1. CaInLaGa (F$\bar{4}$3m): vdW-DF-C09 D(E) averaged from about 0.2 eV below to about 0.2 eV above E$_F$ 0.759 states/eV per atom, average v$_F$ 4.809 10⁵ m/s
2. ScHfIrAg (F$\bar{4}$3m), in the ScHfIrRh lattice: BLYP+SOC D(E) averaged from about 0.2 eV below to about 0.2 eV above E$_F$ 0.772 states/eV per atom, average v$_F$ 3.463 10⁵ m/s